Relaxed structures from a DFT study of interstitial H near the interface of SiO2 on relaxed Si0.75Ge0.25(001)

They can include metastable forms and reference structures, such as a clean host or a free molecule. Learned potentials proposed many of the starting structures, and made any amorphous part.

A periodic cell (Ge24H5O72Si112, net moment 1 μB), relaxed in r2SCAN:
213
Lattice="10.9898 0 0 0 10.9898 0 0.0872 0.6446 30.3031" pbc="T T T"
H 2.721 8.357 0.029
O 10.633 5.251 0.134
O 10.904 0.384 0.29
O 5.269 9.136 0.428
O 3.493 10.966 0.374
Ge 6.591 1.222 0.538
Ge 1.718 7.332 0.541
Si 4.683 4.712 0.695
Si 6.558 6.273 0.707
Si 0.939 1.549 0.826
Si 9.853 10.208 0.774
Si 9.493 4.376 0.89
Si 5.761 8.236 1.714
Si 2.721 0.415 1.792
Si 5.578 2.919 1.938
Si 2.87 5.708 1.877
Si 0.098 8.513 1.917
Si 8.193 0.226 2.041
Si 10.804 2.976 2.189
Si 8.193 5.679 2.251
Si 1.439 4.343 3.244
Si 4.203 7.11 3.23
Si 1.526 9.84 3.231
Si 4.133 1.614 3.26
Si 9.681 7.161 3.314
Si 6.937 9.672 3.251
Si 9.508 1.565 3.49
Si 6.918 4.17 3.462
Ge 5.495 0.11 4.578
Si 2.776 2.973 4.646
Ge 0.053 5.7 4.648
Si 2.848 8.467 4.634
Ge 0.052 0.153 4.668
Ge 5.494 5.659 4.683
Si 8.334 8.476 4.712
Si 8.253 2.928 4.894
Ge 6.829 1.49 6.113
Ge 1.415 1.6 6.076
Si 4.088 4.315 6.081
Si 9.676 4.353 6.111
Ge 1.441 7.112 6.051
Ge 6.929 7.085 6.063
Si 4.146 9.802 6.065
Si 9.664 9.812 6.122
Si 2.798 0.178 7.443
Si 5.419 2.912 7.435
Si 8.331 5.752 7.448
Si 5.525 8.461 7.434
Si 8.294 0.182 7.491
Si 0.025 2.963 7.477
Si 2.769 5.693 7.453
Si 0.048 8.452 7.472
H 8.043 3.14 7.75
Si 7.122 4.085 8.616
Si 4.12 1.558 8.834
Si 9.672 1.562 8.843
Si 1.429 4.297 8.813
Si 4.179 7.05 8.774
Si 9.662 7.092 8.834
Si 1.47 9.771 8.818
Si 6.927 9.783 8.808
Ge 5.551 5.626 10.135
Si 2.797 2.95 10.187
Ge 11.006 5.641 10.191
Si 2.844 8.406 10.19
Si 8.286 8.449 10.181
Ge 0.074 11.144 10.199
Ge 5.547 11.171 10.193
Si 8.361 2.898 10.27
Ge 1.46 1.591 11.622
Ge 6.95 1.571 11.648
Si 4.167 4.281 11.563
Si 9.667 4.275 11.641
Ge 1.447 7.019 11.582
Ge 6.929 7.042 11.566
Si 4.186 9.774 11.578
Si 9.643 9.776 11.561
Si 10.982 8.387 12.893
Si 2.87 11.167 12.949
Si 0.065 2.957 13.027
Si 5.55 3.001 12.971
Si 2.802 5.6 12.979
Si 8.29 5.655 12.954
Si 5.516 8.404 12.97
Si 8.345 11.138 12.986
Si 1.388 9.773 14.139
Si 4.261 1.583 14.303
Si 9.669 1.586 14.342
Si 4.095 7.035 14.308
Si 9.669 6.977 14.294
Si 6.985 9.718 14.293
Si 1.464 4.259 14.441
Si 6.883 4.4 14.364
Si 8.294 3.012 15.635
Si 2.655 8.409 15.562
Ge 0.09 11.128 15.639
Si 8.352 8.362 15.662
Ge 5.688 11.155 15.657
Si 2.84 2.813 15.757
Ge 0.076 5.712 15.816
Ge 5.476 5.804 15.797
Ge 3.76 10.132 16.709
Si 2.023 0.807 16.851
Si 10.13 9.332 16.857
Si 7.117 1.569 17.005
Si 0.891 7.691 16.97
Si 4.212 4.228 17.085
Ge 9.752 4.13 17.186
Si 6.896 7.241 17.151
H 10.755 3.063 17.641
O 8.365 0.954 17.91
O 7.525 6.108 18.13
O 3.274 5.063 18.192
O 6.321 8.39 18.19
H 3.949 9.727 18.159
Si 5.477 2.616 18.277
O 9.74 9.758 18.41
O 1.851 0.663 18.515
O 1.122 7.589 18.621
O 4.349 1.494 18.698
Si 8.736 5.411 18.939
Si 8.843 10.931 19.073
O 0.863 5.103 19.315
Si 2.903 1.501 19.424
O 2.233 2.951 19.389
Si 2.357 4.527 19.418
O 9.757 6.583 19.439
O 6.107 3.133 19.679
Si 0.369 6.605 19.664
Si 6.462 9.06 19.66
O 7.481 10.307 19.686
O 9.719 0.713 20.212
O 5.009 9.588 20.182
O 8.082 4.734 20.269
Si 6.625 4.209 20.747
O 5.534 5.399 20.832
O 6.994 7.989 20.771
O 3.139 1.063 20.949
O 2.964 4.914 20.855
O 3.794 7.379 20.874
O 0.758 6.92 21.193
Si 4.111 5.887 21.405
Si 4.191 8.858 21.387
Si 10.259 11.303 21.691
O 2.866 9.649 21.841
O 9.938 9.729 21.847
O 0.855 0.478 21.961
Si 2.439 11.194 22.118
O 6.762 3.453 22.157
Si 6.735 8.027 22.377
O 5.26 8.681 22.616
Si 0.434 6.643 22.748
O 9.449 1.14 22.814
O 6.853 6.53 22.947
O 4.047 5.85 23.014
O 10.925 5.149 23.127
O 10.115 7.492 23.122
O 7.829 8.916 23.149
Si 9.438 8.932 23.151
O 2.989 0.591 23.584
O 1.75 6.988 23.633
Si 6.346 3.093 23.672
O 4.991 2.236 23.752
Si 9.062 1.837 24.22
Si 3.102 6.325 24.242
O 7.495 2.159 24.284
O 9.914 3.177 24.374
Si 10.039 4.767 24.436
Si 7.041 5.871 24.414
O 6.202 4.486 24.493
O 9.919 9.581 24.514
Si 3.931 1.39 24.629
O 8.599 5.492 24.552
O 2.781 5.031 25.137
O 3.893 7.404 25.149
O 3.007 2.44 25.431
O 9.364 0.915 25.502
O 6.493 6.946 25.506
O 4.655 11.427 25.733
O 10.838 5.181 25.773
Si 10.071 10.498 25.795
O 0.67 10.685 26.018
Si 3.148 3.86 26.172
Si 5.124 7.519 26.203
O 5.22 9.058 26.697
O 4.602 4.044 26.853
Si 4.49 10.469 27.044
O 9.408 9.8 27.099
O 2.907 10.256 27.303
O 2.153 3.895 27.418
Si 10.572 5.132 27.357
Si 1.432 10.865 27.431
O 4.853 6.589 27.5
O 9.076 5.657 27.699
O 1.368 1.429 27.808
O 10.707 3.611 27.949
Si 5.135 5.065 27.985
O 0.663 6.151 28.027
O 6.706 4.71 28.105
Si 1.174 2.953 28.263
O 5.064 11.102 28.44
O 0.615 10.008 28.534
Si 10.046 9.525 28.558
Si 7.944 5.44 28.829
O 10.077 7.981 28.982
O 4.432 4.901 29.436
Si 0.308 6.974 29.382
O 7.369 6.822 29.497
H 7.385 2.404 29.608
O 9.226 10.335 29.687
O 1.539 3.044 29.827
O 8.557 4.492 30.01
Si 5.056 11.236 30.08

A periodic cell (Ge24H5O72Si112, net moment 1 μB), relaxed in r2SCAN:
213
Lattice="10.9898 0 0 0 10.9898 0 0.0872 0.6446 30.3031" pbc="T T T"
H 2.713 8.355 0.019
O 10.621 5.249 0.126
O 10.903 0.381 0.289
O 5.267 9.14 0.419
O 3.486 10.965 0.369
Ge 6.582 1.232 0.525
Ge 1.707 7.333 0.533
Si 4.669 4.719 0.697
Si 6.547 6.279 0.708
Si 0.937 1.548 0.823
Si 9.846 10.208 0.769
Si 9.479 4.374 0.88
Si 5.749 8.247 1.714
Si 2.719 0.413 1.79
Si 5.572 2.924 1.93
Si 2.85 5.713 1.875
Si 0.092 8.513 1.913
Si 8.184 0.234 2.025
Si 10.788 2.974 2.174
Si 8.185 5.68 2.246
Si 1.401 4.35 3.237
Si 4.186 7.118 3.22
Si 6.921 9.699 3.247
Si 1.519 9.84 3.229
Si 4.125 1.624 3.254
Si 9.666 7.167 3.308
Si 9.503 1.56 3.478
Si 6.907 4.175 3.457
Ge 5.484 0.133 4.593
Si 2.75 2.982 4.616
Si 2.839 8.47 4.634
Ge 0.047 0.152 4.664
Ge 0.027 5.71 4.661
Ge 5.48 5.666 4.664
Si 8.322 8.496 4.689
Si 8.252 2.921 4.876
Si 4.069 4.312 6.044
Ge 6.926 7.095 6.029
Ge 6.854 1.5 6.13
Ge 1.422 1.596 6.062
Si 9.66 4.324 6.119
Ge 1.437 7.107 6.056
Si 4.145 9.802 6.067
Si 9.664 9.802 6.114
Si 2.798 0.179 7.445
Si 5.403 2.925 7.389
Si 8.293 5.735 7.418
Si 5.524 8.455 7.43
Si 8.298 0.163 7.489
Si 0.042 2.959 7.468
Si 2.776 5.69 7.45
Si 0.035 8.439 7.476
Si 6.657 4.509 8.55
Si 9.722 1.514 8.813
Si 4.128 1.568 8.826
Si 1.431 4.3 8.812
Si 4.127 7.103 8.783
Si 9.639 7.065 8.828
Si 1.453 9.779 8.821
Si 6.922 9.777 8.808
H 7.604 3.604 9.524
Si 2.799 2.95 10.184
Ge 11.009 5.641 10.187
Ge 5.455 5.716 10.172
Si 2.813 8.442 10.188
Si 8.281 8.44 10.179
Ge 0.081 11.134 10.214
Ge 5.546 11.17 10.185
Si 8.591 2.683 10.448
Ge 1.467 1.592 11.63
Si 4.152 4.28 11.577
Ge 1.448 7.02 11.585
Ge 6.926 7.049 11.582
Si 4.188 9.777 11.582
Si 9.637 9.767 11.567
Ge 6.953 1.518 11.682
Si 9.734 4.269 11.684
Si 8.292 5.638 12.946
Si 10.984 8.381 12.896
Si 5.565 3.004 12.962
Si 2.797 5.595 12.99
Si 5.521 8.406 12.979
Si 8.346 11.107 13.018
Si 2.879 11.167 12.953
Si 0.102 2.955 13.068
Si 1.391 9.772 14.142
Si 4.276 1.583 14.302
Si 9.675 1.58 14.35
Si 4.096 7.033 14.31
Si 9.674 6.962 14.293
Si 6.986 9.696 14.322
Si 6.891 4.394 14.368
Si 1.491 4.257 14.476
Si 8.3 3.007 15.641
Si 2.659 8.407 15.564
Ge 0.096 11.125 15.647
Si 8.359 8.338 15.674
Ge 5.695 11.152 15.664
Si 2.87 2.809 15.773
Ge 0.083 5.707 15.826
Ge 5.481 5.801 15.797
Ge 3.764 10.13 16.711
Si 2.031 0.806 16.855
Si 10.134 9.326 16.86
Si 7.119 1.566 17.009
Si 0.896 7.69 16.972
Si 4.231 4.227 17.102
Ge 9.755 4.127 17.193
Si 6.901 7.227 17.161
H 10.757 3.059 17.649
O 8.367 0.946 17.91
O 7.515 6.091 18.147
O 3.279 5.066 18.194
O 6.324 8.381 18.194
H 3.954 9.724 18.161
Si 5.49 2.615 18.294
O 9.742 9.751 18.413
O 1.86 0.659 18.519
O 1.127 7.59 18.624
O 4.357 1.497 18.713
Si 8.737 5.405 18.949
Si 8.844 10.925 19.074
O 0.864 5.103 19.313
Si 2.906 1.503 19.429
O 2.234 2.951 19.385
Si 2.359 4.527 19.418
O 9.758 6.584 19.435
O 6.134 3.116 19.695
Si 0.369 6.605 19.662
Si 6.462 9.054 19.663
O 7.482 10.3 19.687
O 9.718 0.71 20.211
O 5.008 9.584 20.182
O 8.093 4.736 20.287
Si 6.635 4.205 20.759
O 5.534 5.387 20.831
O 6.991 7.984 20.776
O 2.963 4.912 20.857
O 3.797 7.374 20.876
O 3.132 1.067 20.956
O 0.755 6.92 21.192
Si 4.112 5.881 21.406
Si 4.189 8.855 21.387
Si 10.253 11.298 21.692
O 2.864 9.647 21.837
O 9.927 9.724 21.843
O 0.848 0.47 21.967
Si 2.433 11.19 22.119
O 6.768 3.459 22.174
Si 6.728 8.024 22.381
O 5.256 8.683 22.619
Si 0.433 6.642 22.747
O 9.439 1.133 22.813
O 4.047 5.843 23.015
O 6.839 6.526 22.952
O 10.922 5.148 23.127
O 10.115 7.492 23.124
Si 9.434 8.93 23.15
O 7.825 8.908 23.155
O 2.984 0.586 23.585
O 1.75 6.987 23.629
Si 6.342 3.091 23.683
O 4.979 2.244 23.753
Si 9.051 1.833 24.218
Si 3.099 6.322 24.24
O 7.482 2.142 24.291
O 9.893 3.181 24.361
Si 10.031 4.768 24.432
Si 7.036 5.871 24.42
O 6.205 4.482 24.509
O 9.916 9.586 24.508
Si 3.924 1.391 24.628
O 8.596 5.503 24.552
O 2.775 5.029 25.135
O 3.889 7.404 25.145
O 2.997 2.436 25.432
O 9.368 0.919 25.502
O 6.487 6.947 25.512
O 4.652 11.429 25.73
O 10.83 5.168 25.773
Si 10.07 10.499 25.791
O 0.669 10.68 26.014
Si 3.136 3.858 26.171
Si 5.116 7.52 26.203
O 5.213 9.06 26.696
O 4.587 4.042 26.857
Si 4.486 10.471 27.041
O 9.404 9.8 27.093
O 2.903 10.261 27.304
O 2.136 3.895 27.413
Si 10.56 5.13 27.357
Si 1.426 10.864 27.429
O 4.837 6.591 27.498
O 9.064 5.66 27.695
O 1.352 1.428 27.805
O 10.694 3.613 27.958
Si 5.12 5.068 27.985
O 0.651 6.153 28.021
O 6.692 4.717 28.099
Si 1.162 2.952 28.262
O 5.061 11.107 28.435
O 0.609 10.004 28.531
Si 10.04 9.525 28.552
Si 7.93 5.447 28.823
O 10.065 7.981 28.979
O 4.421 4.907 29.437
Si 0.296 6.974 29.377
O 7.354 6.827 29.495
H 7.367 2.414 29.59
O 9.22 10.337 29.68
O 1.539 3.041 29.824
O 8.538 4.496 30.003
Si 5.051 11.24 30.074

A periodic cell (Ge24H5O72Si112, charge +1), relaxed in r2SCAN:
213
Lattice="10.9898 0 0 0 10.9898 0 0.0872 0.6446 30.3031" pbc="T T T"
H 2.749 8.36 0.02
O 10.661 5.255 0.136
O 10.923 0.386 0.292
O 5.286 9.14 0.424
O 3.513 10.968 0.375
Ge 6.606 1.224 0.513
Ge 1.74 7.333 0.515
Si 4.701 4.712 0.683
Si 6.575 6.275 0.696
Si 0.959 1.551 0.82
Si 9.87 10.207 0.76
Si 9.516 4.378 0.877
Si 5.781 8.24 1.704
Si 2.742 0.416 1.786
Si 5.599 2.915 1.921
Si 2.89 5.713 1.858
Si 0.124 8.513 1.895
Si 8.209 0.236 2.018
Si 10.825 2.979 2.183
Si 8.212 5.68 2.24
Si 1.472 4.342 3.228
Si 4.22 7.107 3.219
Si 6.949 9.697 3.236
Si 1.546 9.835 3.22
Si 4.155 1.619 3.255
Si 9.7 7.167 3.288
Si 6.937 4.167 3.443
Si 9.528 1.561 3.473
Ge 5.509 0.122 4.589
Si 2.806 2.976 4.645
Ge 0.099 5.724 4.614
Si 2.872 8.467 4.623
Ge 0.074 0.152 4.651
Ge 5.508 5.64 4.662
Si 8.36 8.498 4.674
Si 8.269 2.921 4.872
Si 9.753 4.309 6.049
Ge 6.929 7.11 6.004
Ge 6.88 1.484 6.126
Ge 1.442 1.589 6.06
Si 4.124 4.307 6.093
Ge 1.478 7.107 6.05
Si 4.168 9.79 6.068
Si 9.69 9.805 6.103
Si 8.551 5.913 7.248
Si 2.801 0.16 7.438
Si 5.432 2.856 7.443
Si 5.542 8.446 7.444
Si 0.062 2.949 7.469
Si 2.789 5.679 7.458
Si 0.081 8.461 7.457
Si 8.314 11.139 7.482
H 7.585 4.949 8.083
Si 4.105 1.526 8.849
Si 9.664 1.564 8.805
Si 1.439 4.294 8.817
Si 4.157 7.066 8.787
Si 1.455 9.795 8.829
Si 6.927 9.78 8.812
Si 9.713 7.122 8.862
Si 6.691 4.031 9.036
Si 2.789 2.941 10.196
Si 8.332 2.87 10.244
Ge 11.014 5.626 10.201
Ge 5.461 5.676 10.235
Si 2.818 8.42 10.194
Si 8.271 8.443 10.186
Ge 5.533 11.146 10.205
Ge 0.045 11.164 10.207
Ge 1.443 1.593 11.634
Si 4.11 4.271 11.623
Si 9.636 4.269 11.623
Ge 1.435 7.022 11.597
Ge 6.921 7.058 11.605
Si 4.165 9.767 11.596
Si 9.626 9.776 11.569
Ge 6.929 1.547 11.66
Si 10.968 8.387 12.901
Si 5.539 2.995 12.986
Si 11.026 2.958 13.026
Si 2.761 5.599 13.018
Si 8.274 5.643 12.962
Si 5.498 8.409 12.993
Si 8.328 11.128 13.003
Si 2.853 11.166 12.96
Si 1.372 9.773 14.151
Si 4.244 1.579 14.317
Si 4.076 7.033 14.327
Si 9.653 6.973 14.3
Si 6.96 9.721 14.313
Si 9.649 1.585 14.351
Si 6.868 4.397 14.379
Si 1.424 4.258 14.46
Si 8.28 3.012 15.648
Si 2.639 8.411 15.574
Ge 0.072 11.129 15.647
Si 8.333 8.358 15.666
Ge 5.67 11.158 15.677
Si 2.818 2.813 15.762
Ge 0.049 5.713 15.834
Ge 5.459 5.801 15.81
Ge 3.74 10.132 16.724
Si 2.003 0.808 16.86
Si 10.11 9.331 16.862
Si 7.102 1.571 17.019
Si 0.873 7.693 16.979
Si 4.192 4.224 17.094
Ge 9.737 4.127 17.203
Si 6.881 7.24 17.163
H 10.749 3.061 17.638
O 8.358 0.954 17.907
O 7.516 6.102 18.127
O 3.255 5.069 18.188
O 6.309 8.391 18.194
H 3.931 9.724 18.173
Si 5.458 2.613 18.29
O 9.719 9.755 18.409
O 1.831 0.665 18.52
O 1.106 7.592 18.624
O 4.33 1.489 18.697
Si 8.722 5.413 18.951
Si 8.829 10.933 19.078
O 0.849 5.107 19.314
Si 2.885 1.503 19.432
O 2.222 2.955 19.379
Si 2.343 4.531 19.422
O 9.744 6.586 19.44
O 6.089 3.133 19.685
Si 0.356 6.607 19.672
Si 6.448 9.063 19.668
O 7.46 10.316 19.68
O 9.709 0.711 20.212
O 4.994 9.586 20.184
O 8.069 4.731 20.273
Si 6.611 4.21 20.755
O 5.524 5.403 20.828
O 6.99 7.995 20.773
O 2.955 4.915 20.855
O 3.78 7.38 20.876
O 3.121 1.066 20.953
O 0.75 6.924 21.197
Si 4.101 5.889 21.406
Si 4.18 8.857 21.393
Si 10.246 11.296 21.693
O 2.857 9.649 21.846
O 9.924 9.721 21.839
O 0.84 0.474 21.964
Si 2.424 11.192 22.123
O 6.75 3.454 22.161
Si 6.73 8.027 22.381
O 5.254 8.678 22.618
O 9.429 1.129 22.814
Si 0.429 6.641 22.753
O 6.851 6.527 22.943
O 4.044 5.847 23.014
O 10.921 5.144 23.12
O 10.111 7.489 23.13
O 7.824 8.913 23.158
Si 9.434 8.93 23.151
O 2.975 0.593 23.587
O 1.747 6.982 23.637
Si 6.336 3.093 23.676
O 4.976 2.243 23.752
Si 9.047 1.831 24.218
Si 3.1 6.321 24.244
O 7.481 2.155 24.287
O 9.904 3.17 24.365
Si 10.035 4.758 24.427
Si 7.043 5.869 24.411
O 6.199 4.487 24.496
O 9.929 9.588 24.505
Si 3.924 1.388 24.628
O 8.599 5.489 24.554
O 2.786 5.025 25.139
O 3.892 7.4 25.152
O 3.003 2.43 25.445
O 9.352 0.913 25.504
O 6.496 6.946 25.504
O 4.656 11.421 25.724
O 10.844 5.163 25.764
Si 10.072 10.502 25.789
O 0.669 10.701 26.02
Si 3.155 3.856 26.172
Si 5.127 7.516 26.199
O 5.223 9.054 26.698
O 4.611 4.036 26.851
Si 4.493 10.464 27.032
O 9.415 9.791 27.092
Si 10.583 5.126 27.346
O 2.911 10.255 27.303
O 2.166 3.9 27.425
Si 1.438 10.867 27.428
O 4.863 6.587 27.501
O 9.089 5.658 27.695
O 1.381 1.428 27.827
O 10.719 3.613 27.958
Si 5.145 5.061 27.976
O 0.671 6.152 28.015
O 6.716 4.707 28.109
Si 1.188 2.955 28.264
O 5.071 11.1 28.43
Si 10.054 9.521 28.547
O 0.622 10.004 28.532
Si 7.957 5.439 28.819
O 10.085 7.981 28.991
O 4.446 4.897 29.433
Si 0.319 6.973 29.367
O 7.387 6.822 29.494
H 7.401 2.417 29.59
O 9.237 10.335 29.681
O 1.556 3.053 29.831
O 8.573 4.496 30.007
Si 5.069 11.235 30.062

A periodic cell (Ge24H5O72Si112, charge -1), relaxed in r2SCAN:
213
Lattice="10.9898 0 0 0 10.9898 0 0.0872 0.6446 30.3031" pbc="T T T"
H 2.728 8.336 0.021
O 10.634 5.235 0.12
O 10.9 0.384 0.279
O 5.282 9.12 0.426
O 3.501 10.95 0.37
Ge 6.606 1.207 0.545
Ge 1.728 7.316 0.552
Si 4.693 4.704 0.704
Si 6.568 6.263 0.719
Si 0.946 1.536 0.826
Si 9.861 10.199 0.777
Si 9.503 4.358 0.893
Si 5.769 8.228 1.725
Si 2.725 0.4 1.79
Si 5.592 2.907 1.939
Si 2.879 5.695 1.892
Si 0.108 8.507 1.918
Si 8.204 0.204 2.052
Si 10.825 2.965 2.193
Si 8.205 5.659 2.253
Si 4.214 7.098 3.24
Si 1.537 9.828 3.239
Si 4.136 1.609 3.25
Si 1.444 4.339 3.269
Si 9.685 7.152 3.305
Si 6.935 9.664 3.27
Si 9.525 1.549 3.486
Si 6.933 4.151 3.472
Ge 5.485 0.113 4.583
Si 2.856 8.453 4.645
Ge 0.067 0.141 4.679
Si 2.805 2.969 4.655
Ge 5.51 5.644 4.692
Ge 0.041 5.702 4.659
Si 8.336 8.447 4.717
Si 8.274 2.9 4.893
Ge 6.853 1.465 6.11
Ge 1.465 1.576 6.074
Si 4.132 4.292 6.108
Si 9.69 4.319 6.117
Ge 6.952 7.045 6.09
Ge 1.455 7.091 6.062
Si 4.16 9.784 6.075
Si 9.686 9.765 6.116
Si 0.102 2.973 7.438
Si 5.533 8.437 7.442
Si 5.509 2.913 7.465
Si 2.797 5.684 7.461
Si 8.32 5.662 7.482
Si 0.066 8.431 7.484
Si 2.815 11.146 7.46
Si 8.286 11.1 7.45
H 8.44 2.791 7.745
Si 9.446 1.787 8.619
Si 4.14 1.567 8.826
Si 6.965 4.237 8.793
Si 1.451 4.298 8.819
Si 4.154 7.079 8.801
Si 9.65 7.07 8.825
Si 1.427 9.81 8.844
Si 6.927 9.764 8.814
Ge 10.943 0.266 10.078
Ge 5.525 5.651 10.129
Si 2.804 2.946 10.194
Ge 11.004 5.638 10.189
Si 2.812 8.44 10.182
Si 8.29 8.442 10.187
Ge 5.55 11.172 10.193
Si 8.295 2.963 10.269
Si 9.659 9.812 11.521
Ge 1.419 1.573 11.578
Si 4.153 4.304 11.566
Si 9.652 4.283 11.644
Ge 1.435 7.034 11.578
Ge 6.904 7.058 11.569
Si 4.172 9.787 11.578
Ge 6.944 1.583 11.652
Si 8.277 5.672 12.948
Si 10.965 8.411 12.872
Si 2.846 11.187 12.93
Si 0.063 2.959 13.007
Si 5.535 3.014 12.966
Si 2.787 5.611 12.976
Si 5.508 8.421 12.969
Si 8.343 11.139 12.967
Si 1.378 9.784 14.127
Si 4.239 1.599 14.294
Si 9.661 1.594 14.324
Si 4.082 7.049 14.303
Si 9.656 7.001 14.282
Si 6.973 9.738 14.284
Si 1.447 4.27 14.428
Si 6.875 4.409 14.357
Si 8.285 3.017 15.623
Si 2.644 8.422 15.555
Ge 0.08 11.14 15.628
Ge 5.677 11.174 15.647
Si 8.34 8.38 15.655
Si 2.823 2.828 15.752
Ge 0.062 5.728 15.8
Ge 5.465 5.815 15.791
Ge 3.748 10.147 16.7
Si 2.009 0.82 16.843
Si 10.121 9.344 16.848
Si 7.107 1.579 16.996
Si 0.879 7.702 16.96
Si 4.201 4.238 17.078
Si 6.888 7.252 17.141
Ge 9.742 4.144 17.168
H 10.745 3.083 17.642
O 8.348 0.969 17.922
O 7.516 6.128 18.136
O 3.27 5.065 18.204
O 6.312 8.401 18.188
H 3.936 9.744 18.153
Si 5.468 2.628 18.263
O 9.736 9.771 18.407
O 1.839 0.673 18.514
O 1.112 7.594 18.617
O 4.341 1.506 18.695
Si 8.729 5.417 18.926
Si 8.838 10.94 19.069
O 0.857 5.107 19.326
Si 2.896 1.505 19.418
O 2.224 2.954 19.414
Si 2.352 4.53 19.425
O 9.749 6.585 19.446
O 6.092 3.136 19.676
Si 0.361 6.611 19.658
Si 6.46 9.066 19.655
O 7.484 10.308 19.697
O 9.716 0.716 20.215
O 5.01 9.595 20.189
O 8.078 4.736 20.259
Si 6.623 4.208 20.737
O 5.533 5.398 20.84
O 6.988 7.989 20.766
O 3.14 1.056 20.943
O 2.957 4.921 20.865
O 3.795 7.382 20.876
O 0.752 6.932 21.191
Si 4.109 5.889 21.406
Si 4.193 8.86 21.388
Si 10.262 11.302 21.688
O 2.868 9.646 21.849
O 9.946 9.726 21.847
O 0.857 0.479 21.965
O 6.77 3.451 22.149
Si 2.442 11.194 22.114
Si 6.735 8.027 22.37
O 5.261 8.679 22.62
Si 0.435 6.647 22.743
O 9.454 1.134 22.817
O 6.861 6.531 22.942
O 4.051 5.855 23.017
O 10.928 5.152 23.124
O 10.117 7.494 23.131
O 7.83 8.918 23.142
Si 9.439 8.934 23.149
O 2.994 0.594 23.581
O 1.751 6.989 23.632
O 5.003 2.228 23.744
Si 6.355 3.091 23.662
Si 9.071 1.837 24.22
Si 3.103 6.327 24.243
O 7.504 2.163 24.282
O 9.924 3.177 24.369
Si 10.044 4.768 24.434
Si 7.044 5.869 24.408
O 6.204 4.484 24.483
O 8.6 5.486 24.549
O 9.908 9.586 24.514
Si 3.941 1.389 24.626
O 2.782 5.032 25.137
O 3.892 7.404 25.153
O 3.022 2.445 25.424
O 9.374 0.919 25.506
O 6.494 6.943 25.5
O 4.663 11.428 25.732
O 10.841 5.181 25.771
Si 10.075 10.497 25.797
O 0.676 10.675 26.01
Si 3.157 3.863 26.172
Si 5.128 7.517 26.203
O 5.23 9.059 26.688
O 4.611 4.052 26.849
Si 4.499 10.467 27.045
O 9.415 9.799 27.1
O 2.915 10.251 27.291
O 2.163 3.889 27.417
Si 10.579 5.128 27.359
Si 1.44 10.859 27.423
O 4.863 6.591 27.501
O 9.082 5.649 27.7
O 1.376 1.426 27.788
O 10.717 3.603 27.939
Si 5.144 5.066 27.991
O 0.673 6.144 28.023
O 6.715 4.708 28.102
Si 1.182 2.945 28.261
O 5.071 11.093 28.441
O 0.625 10.005 28.527
Si 10.057 9.519 28.559
Si 7.954 5.431 28.836
O 10.093 7.972 28.971
O 4.44 4.901 29.437
Si 0.321 6.965 29.386
O 7.378 6.811 29.502
H 7.4 2.374 29.607
O 9.234 10.325 29.685
O 1.549 3.028 29.821
O 8.567 4.475 30.007
Si 5.068 11.224 30.088
